First-principles data

r²SCAN gives rhombohedral La<sub>3</sub>Rh<sub>8</sub>Bi (#160) a 450 nm reflectance of 54 %, a 550 nm reflectance of 56 %, a 633 nm reflectance of 61 % and a 650 nm reflectance of 62 %.
r²SCAN+SOC predicts that trigonal CaYInBr<sub>6</sub> (#163) has a spin splitting ΔE<sub>VB</sub> of 0.00 meV, a spin-splitting parameter α of the valence band of 0.00 eV Å, a spin-orbit-induced spin splitting in the conduction band of 0.00 meV and a SOC-induced spin-splitting parameter α (conduction band) of 0.00 eV Å.